We ran r2SCAN+rVV10 on a C atom (bonded to 2 H, C and Al; C-C 1.53 Å, C-Al 2.03 Å) of intact adsorbed AlEt3 on 0.5 ML O(3-fold hollow)/Mo(110)-(2×1) (surface coverage 0.89 nm⁻²) (remark: at best metastable, as a reacted form is lower) and found that its min. C-H bond distance is 1.10 Å, its longest C–H bond length is 1.12 Å and its vertical distance above the highest heavy atom of the adsorbate-free surface is 1.6 Å.

When a C atom (bonded to 2 H, C and Ga; C-C 1.53 Å, C-Ga 2.00 Å; one of 2 alike) of intact adsorbed GaEt3 on clean Si(100)-p(2×2) surface with asymmetric dimers (surface coverage 0.85 nm⁻²) is calculated with r2SCAN+rVV10 (remark: at best metastable, as a reacted form is lower), the min. C-H bond distance is 1.09 Å, the longest C–H bond length is 1.10 Å and the vertical distance above the highest heavy atom of the adsorbate-free surface is 2.9 Å.

We ran r2SCAN+rVV10 on a C atom (in a molecule with no bond to the surface; bonded to 2 H, N and C) of intact adsorbed (3-aminopropyl)triethoxysilane on amorphous SiO2 with 4.1 Si-CH3 per nm² (coverage 0.69 per nm²) (remark: one small patch, and a learned potential made the glass) and found that its min. C-H bond distance is 1.09 Å, its longest C–H bond length is 1.10 Å, its bonded C–N distance is 1.46 Å, its bond length d(C-C) is 1.53 Å and its vertical distance above the highest heavy atom of the adsorbate-free surface is -0.6 Å.

When a C atom (in C2H6N; bonded to 3 H and N; C-N 1.46 Å) of the adsorbed product of the step Hf(NMe2)4 → Hf(NMe2)3* + NMe2* on Ru(0001) with a quarter monolayer of atomic oxygen adsorbed at hcp hollows in a (2×2) arrangement (surface coverage 0.99 nm⁻²) is calculated with r2SCAN+rVV10 (remark: the product may have lower forms), the min. C-H bond distance is 1.10 Å, the longest C–H bond length is 1.12 Å and the vertical distance above the highest heavy atom of the adsorbate-free surface is 1.4 Å.

When a C atom (in CH3; bonded to 3 H, and to Al of the surface) of reacted InMe3 (split into C2H6In (on O) and CH3 (on Al)) on a-Al2O3 (7.2 OH/nm²) (surface coverage 0.90 nm⁻²) is calculated with r2SCAN+rVV10 (remark: one small patch, and a learned potential made the glass; the surface is metastable, as it has a lower form; other products may be lower), the min. C-H bond distance is 1.09 Å, the longest C–H bond length is 1.10 Å, the distance from adsorbate C to the bonded surface Al atom is 1.97 Å and the vertical distance above the highest heavy atom of the adsorbate-free surface is 0.2 Å.

When a C atom (bonded to 2 H, C and Ru) of intact adsorbed (2,4-dimethylpentadienyl)(ethylcyclopentadienyl)ruthenium on hydroxylated monoclinic HfO2(-111), with 2.3 terminal OH and 2.3 bridging OH per nm² (coverage 0.76 per nm²) is calculated with r2SCAN+rVV10, the min. C-H bond distance is 1.08 Å, the longest C–H bond length is 1.09 Å, the bond length d(C-C) is 1.43 Å, the bonded C–Ru distance is 2.18 Å and the vertical distance above the highest heavy atom of the adsorbate-free surface is 2.0 Å.